Computed values

DFT-r2SCAN predicts that Co₈N [Fm-3m] has an elongation of the equilibrium shape of 1, a flatness of the equilibrium shape of 1, a mean surface energy of the equilibrium shape of 2.099 J/m², a formation energy of a 5 nm particle of 0.252 eV per atom and a sphericity of the equilibrium shape of 0.96.
r²SCAN+rVV10 predicts that SrGaAsO [P63mc] has a density of 5.04 g/cm³, an energy above competing phases of -82 meV/atom and a cohesive energy of 4.55 eV/atom.